First-principles data

When a neutral Mg vacancy (4-fold site) in Mg3CdSn2O8 (C2/m) (28-atom cell, from the pure elements) is calculated with AM05 (remark: doubtful: it includes the strain energy of another functional's geometry), the formation energy is 8.07 eV.
We ran PBEsol on BaSr3Pd (I4mm) and found that its formation energy is -0.27 eV per atom.